Compound, Space group, System, Method, Result
Zr5Al3, P-3m1, spin-orbit: if heavy, isotropic Eliashberg theory in r2SCAN, superconducting transition temperature from isotropic Eliashberg theory 1.8 K
RbNbSe₃, P2₁2₁2₁, "temperature: 600, bands: hse06, carriers: electrons, doping: 19", phonons at Γ and the response to a field (r2SCAN+rVV10), static relative permittivity supplied to AMSET 24.4; effective polar phonon energy 17 meV